1. zabuyelite (Li<sub>2</sub>CO<sub>3</sub>), -1.5% (100) biaxial strain: GGA-PBEsol (remark: doubtful) hole mass (harmonic mean over directions) 5.207 m_e
2. thortveitite-type Mg<sub>2</sub>As<sub>2</sub>O<sub>7</sub>: rVV10 hole mass (harmonic mean over directions) 1.345 m_e
3. HfZr<sub>2</sub>O<sub>6</sub> (P-3m1), pressure: 7.5 GPa: AM05 hole mass (harmonic mean over directions) 0.704 m_e
4. Zr<sub>2</sub>HfSr<sub>3</sub>O<sub>9</sub> (P4/mmm): GGA-PBEsol (remark: doubtful) hole mass (harmonic mean over directions) 1.227 m_e